First-principles data

Calculations on RuO4 adsorbed on a full inhibitor layer of aniline (bound by aniline → C6H6N* + ½ H2; 1.9 per nm²), less one molecule per cell, on clean Ru(0001) surface (1.57 nm² cell) with transition-state theory on optB88-vdW//r²SCAN+rVV10 (remark: not checked against measurements; with estimated vibrations) yield an Arrhenius E$_{des}$ for intact molecular desorption at 250 °C of 4.20 eV, a log10 k$_{des}$ (k$_{des}$ in s⁻¹) for desorption of the intact molecule at 150 °C of -32.4, a log10 k$_{des}$ (k$_{des}$ in s⁻¹) for desorption of the intact molecule at 250 °C of -22.8 and a log10 k$_{des}$ (k$_{des}$ in s⁻¹) for desorption of the intact molecule at 350 °C of -16.3.
With DFT-r2SCAN, we obtain for an O vacancy with added 2 F near the interface of amorphous SiO2 on amorphous InGaZnO4 (model 2) (5.7 Å into the amorphous SiO2 from interface 1) (remark: one site in one model; not checked against measurements) a binding energy relative to 2 separated F interstitials 5.4 Å deep in amorphous SiO$_{2}$ (positive for binding), with the Fermi level at the a-InGaZnO$_{4}$ VBM of 6.14 eV, a binding energy relative to 2 separated F interstitials 5.4 Å deep in amorphous SiO$_{2}$ (positive for binding), with the Fermi level at the a-InGaZnO$_{4}$ midgap of 7.65 eV and a binding energy (positive if bound) relative to 2 separate atoms of interstitial F 5.4 Å into the amorphous SiO$_{2}$, Fermi level at the CBM of amorphous InGaZnO$_{4}$ of 7.02 eV.
Calculations on B on Si's site at the single Shockley stacking fault (3,1) on (0001) in SiC [P63mc] (4H polytype, Zhdanov numbers counted towards the Si face, charge -1) with PBEsol on rescaled r²SCAN geometries (VASP) (remark: not checked against measurements; uncertain by about 0.005 eV from the potential step across the fault) yield a segregation energy (on the site nearest the fault plane, negative if bound, from the bulk's hexagonal site, from the side of the polar fault on which the guest's energy is lower) of -0.010 eV and a segregation energy (on the lowest site near the fault, negative if bound, from the bulk's hexagonal site, from the side of the polar fault on which the guest's energy is lower) of -0.050 eV.
Calculations on Li on Ni's site in NiSi2 [Fm-3m] with RPBE (remark: not checked against measurements) yield a diagonal component of the isotropic elastic dipole tensor, P$_{11}$ = P$_{22}$ = P$_{33}$ (positive for lattice expansion) of 4.2 eV.
With DFT-HSE06, we obtain for Cu at the W position in 2H-WSe$_{2}$ a shortest Cu–Se separation, defect charge 0 of 2.41 Å, a copper displacement from the lattice site in the 0 charge state of 0.50 Å, a shortest Cu–Se separation, defect charge -1 of 2.39 Å, a copper displacement from the lattice site in the -1 charge state of 0.49 Å, a shortest Cu–Se separation, defect charge -2 of 2.39 Å and a copper displacement from the lattice site in the -2 charge state of 0.49 Å.
With HISS, we obtain for N at the O position in monoclinic HfO$_{2}$ (on the O site with 3 Hf neighbours at a mean 2.08 Å, net spin 0 μB at charge +3 and 1 μB at charge +2, in a metastable form at charge +3) (remark: one charge is never the lowest (negative U); a lower electronic state was found; such values missed their lab check) a PL band width W(0 K) for electron capture by the +3 state of 0.63 eV.
With PBEsol on HSE06 geometries, we obtain for Co at the Ga position in Ga1 N1 (charge -1, spin 3/2, about C3v symmetry, nucleus: Ga with 4 N at 1.91 to 1.96 Å, 3.18 Å from the atom with the most spin, mean of 6 alike) (remark: the isotropic part lacks core polarization) an isotropic hyperfine parameter a(⁶⁹Ga) of 3.90 MHz and an axial hyperfine coupling constant b of ⁶⁹Ga (with A∥ = a + 2b) of -0.66 MHz.
Calculations on CN adsorbed on Si-terminated tetragonal MoSi$_{2}$(112) (1.24 nm² cell) with RPBE//rev-vdW-DF2 (remark: not checked against measurements; the surface itself rearranges) yield a coverage-dependent average formation energy per adsorbate, θ = 8.1 nm⁻², relative to CH$_{4}$, NH$_{3}$ and H$_{2}$ in the gas phase of 3.20 eV and a coverage-dependent average formation energy per adsorbate, θ = 9.7 nm⁻², relative to CH$_{4}$, NH$_{3}$ and H$_{2}$ in the gas phase of 3.28 eV.